Computed values

Task: estimate the strained cells' stresses (r²SCAN) result for orthorhombic CuBe2BS4 (Pmn21) (temperature: 300, bands: hse06, carriers: holes, doping: 19).
Answer: longitudinal modulus, as AMSET was given it 200 GPa

Measurements on Pb2MoO5 (C2/m) find a density of 7.1 g/cm³ (single crystal).
Task: estimate the r²SCAN result for Pb2MoO5 (C2/m).
Answer: density 7.01 g/cm³, energy above competing phases -4 meV/atom and cohesive energy 4.98 eV/atom

Q: What does G0W0@r²SCAN give for orthorhombic As2O5 (P212121) (gap: G0W0, wavelength: 230, thickness: 500)?
A: The theoretical band gap by G0W0 to which the spectrum is moved is 4.69 eV and the theoretical band gap by G0W0 is 4.69 eV.

Q: What does LDA give for monoclinic RuRhSi2 (P21)?
A: The depth of absorption at 30.4 nm by TDDFT is 19.9 nm, the depth of absorption at 58.4 nm by TDDFT is 7.9 nm, the reflectance at 30.4 nm by TDDFT is 1.05 % and the reflectance at 58.4 nm by TDDFT is 26.3 %.